RuAmMgSrO₆ (Pc, #7) was studied in DFT (r2SCAN), where its site moments (Am) equals 5.32 μB and its site moments (Ru) equals -1.49 μB. Within DFT (r2SCAN), Fe₃Ti₂Ge (P6₃/mmc, #194) is found to have an elastic constant (C11) of 320 GPa, an elastic constant (C12) of 82.6 GPa, an elastic constant (C13) of 59.2 GPa, an elastic constant (C33) of 293 GPa and an elastic constant (C44) of 69.7 GPa. Within DFT (r2SCAN), Pd₂Ni₃Ta (Cmmm, #65) (remark: metallic, and in good metals electrons carry most of the heat) is found to have a bulk over shear modulus of 2.48, a longitudinal sound speed of 5.24 km/s, a transverse sound speed of 2.68 km/s, a mean sound speed of 3.00 km/s, a Debye temperature of 380 K and a minimum lattice thermal conductivity of 1.1 W/(m K). Within DFT (r2SCAN), NaAg3S2 (Fd-3m) is found to have a bulk modulus of 35 GPa. SnCrKO₄ (Pm, #6) was studied in r2SCAN+U, where its mean Bader basin volume (K) equals 19.4 Å³, its mean Bader basin volume (Cr) equals 8.1 Å³, its mean Bader basin volume (Sn) equals 10.3 Å³ and its mean Bader basin volume (O) equals 15.0 Å³. Within r2SCAN+rVV10, SnLa₂N (Cccm, #66) is found to have an interband ε2 (3 eV) of 10 and an interband ε2 (5 eV) of 6.0. Within DFT (r2SCAN), LiErO2 (I41/amd) is found to have a nearest neighbours (Er–O) of 2.21 Å and a nearest neighbours (Li–O) of 2.21 Å. In₃Pu (Pm3̄m, #221) was studied in DFT (r2SCAN), where its field gradient Vzz (In) equals 12.8 ×10²¹ V/m², its field gradient's asymmetry (In) equals 0.16, its quadrupole coupling size (In) equals 238 MHz and its highest NQR line (In) equals 39.6 MHz. Within DFT (r2SCAN), AuVZr₂ (P4/mmm, #123) is found to have a volume of 19.4 Å³/atom. Within DFT (r2SCAN), Ni₂La₃ (R3̄c, #167) is found to have a mean Bader charge (La) of 0.93 e and a mean Bader charge (Ni) of -1.33 e. Within hybrid DFT (HSE06), NiSbAs (Pmn2₁, #31) is found to have a computed band gap with spin-orbit coupling of 0.00 eV. Lu₃FrF₁₀ (P3m1, #156) was studied in DFT (r2SCAN), where its distance to the next valence band equals 0.00 eV. GaRh₃Ti₂ (P3̄m1, #164) was studied in DFT (r2SCAN), where its resistivity times mean free path along worst axis equals 20.5 ×10⁻¹⁶ Ω m². SrSnS3 (Cmcm) was studied in DFT (r2SCAN), where its electron mass (along a) equals 0.16 m_e, its electron mass (along b) equals 0.19 m_e and its electron mass (along c) equals 0.28 m_e. PuCoSrO₅ (C2/c, #15) was studied in r2SCAN+U, where its mean Bader basin volume (Sr) equals 18.0 Å³, its mean Bader basin volume (Co) equals 11.8 Å³, its mean Bader basin volume (Pu) equals 13.9 Å³ and its mean Bader basin volume (O) equals 15.6 Å³. AlRhY (Pnma, #62) was studied in DFT (r2SCAN), where its resistivity times mean free path along worst axis equals 50.4 ×10⁻¹⁶ Ω m². UCeTl₂O₆ (Fm3̄m, #225) was studied in DFT (r2SCAN), where its electron density of states mass equals 28 m_e, its effective density of conduction states at 300 K equals 3.6e+21 per cm³, its distance to the next conduction band equals 0.09 eV, its hole mass equals 0.73 m_e, its hole density of states mass equals 2.0 m_e and its effective density of valence states at 300 K equals 6.9e+19 per cm³. FeTa2O6 (P2) was studied in r2SCAN+U, where its sizes of spin moments (with spin-orbit coupling, Fe) equals 3.45 μB. C4H8Br2CuN2O4 (C2/c) was studied in r2SCAN+rVV10, where its net moment equals 0.00 μB/atom. Within DFT (r2SCAN), Sr3Zn2In3 (Cmcm) is found to have a width of hyperbolic range of 0.00 eV and a mean interband ε2 from 800 to 2500 nm of 28. Within DFT (r2SCAN), GaZn₄Ba₂Si₃ (P4̄m2, #115) is found to have a reflectance (450 nm) of 55 %, a reflectance (550 nm) of 48 %, a reflectance (633 nm) of 46 % and a reflectance (650 nm) of 46 %. NbSrO₂N (Ima2, #46) was studied in DFT (r2SCAN), where its density equals 5.71 g/cm³. Within DFT (r2SCAN), Li4AlNbO6 (C2) is found to have a distance to the next valence band of 0.02 eV. Within DFT (r2SCAN), GaNi₂Sc₃ (P4/mmm, #123) is found to have a states at the Fermi level per eV per atom of its element (Sc 3d) of 0.54, a states at the Fermi level per eV per atom of its element (Ni 3d) of 0.56, a states at the Fermi level per eV per atom of its element (Ga 4s) of 0.027 and a states at the Fermi level per eV per atom of its element (Ga 4p) of 0.37.